Calculated properties

formula, space group, case, method, D(E) averaged from about 0.2 eV below to about 0.2 eV above E_F [states/eV per atom]
LuInSn, "Imma, orthorhombic", constrained to the LuAlSn lattice, DFT (PBE), 0.436
niobium(IV) oxide (NbO₂), "I4₁/amd, tetragonal", -3% (001) biaxial strain, r2SCAN meta-GGA, 0.192